DFT results

## reaction H2* → 2 H* on Ru(0001) precovered with 2.9 tmm per nm², 1.02 nm² cell, tmm: trimethylenemethane
harmonic transition-state theory on r²SCAN+rVV10//rev-vdW-DF2 results
remark: the same calculation in rev-vdW-DF2 missed its lab check on clean surfaces' barriers
log₁₀(k_−1/s⁻¹), reverse step, per site with θ = 1 for each reacting adsorbate, T = 300 °C: 7.6
log10 γ (reaction probability per gas-phase collision with the surface, no blocking by the layer, 300 °C): 0.0

## N atom transfer from adsorbed CH₃N to the Si-terminated (112) surface of tetragonal MoSi₂, leaving CH₃*
harmonic transition-state theory on optB88-vdW//rev-vdW-DF2 results
remark: the same calculation in rev-vdW-DF2 missed its lab check on barriers; the surface itself rearranges
log₁₀(k_−1/s⁻¹), reverse step, per site with θ = 1 for each reacting adsorbate, T = 300 °C: -10.3

## the reaction Mo(PF2)2(PF3)3* → Mo(PF2)2(PF3)2* + PF3* on Mo(110)
harmonic transition-state theory on RPBE//rev-vdW-DF2 results
remark: the barrier may be too low, as DFT didn't follow the whole path
log₁₀(k_−1/s⁻¹), reverse step, per site with θ = 1 for each reacting adsorbate, T = 300 °C: 1.1

## reaction HBr* → Br* + H* on Si-terminated C54-TiSi2(111) precovered with 8.8 Br per nm², 1.36 nm² cell
harmonic transition-state theory on RPBE//rev-vdW-DF2 results
remark: the surface itself rearranges; the layer has a lower arrangement that the search missed; the layer rearranges into a higher form than its reference, and a lower one may exist; the search may have missed a lower arrangement of the layer; may include a further rebuilding of the surface; the layer is metastable
log₁₀(k_−1/s⁻¹), reverse step, per site with θ = 1 for each reacting adsorbate, T = 300 °C: 1.7

## SiICH₃(ads) → CH₃(ads) + SiI(ads) on NbSi₂(10-12) with Si termination
harmonic transition-state theory on r²SCAN+rVV10//rev-vdW-DF2 results
remark: the same calculation in rev-vdW-DF2 missed its lab check on barriers; a pose with a barely broken bond is lower; the surface itself rearranges
log₁₀(k_−1/s⁻¹), reverse step, per site with θ = 1 for each reacting adsorbate, T = 300 °C: -1.7